First-principles data

When a hydrogen substitutional on carbon in 4H-carborundum (4H phase, k site of the C sublattice, net charge -1, with off-center relaxation of H) is calculated with PBEsol (partly with r²SCAN force constants) + T-matrix (remark: not checked against measurements; the defect's scattering is probably a little low; a charged defect's resonance can depend on the cell's size; from a small supercell, whose images affect the defect strongly; rough, as a distortion around the defect is nearly unstable), the f_res,min from the phonon scattering phase shifts, sharp or broad resonance is 3.4 THz.